First-principles data

crystal & symmetry & case & functional & remark & surface energy [J/m²] \\
\hline
monoclinic AuGa3N20O56 & C2 & (1 0 0) surface plane & r²SCAN+rVV10 & perhaps lowered by a distortion & 0.22 \\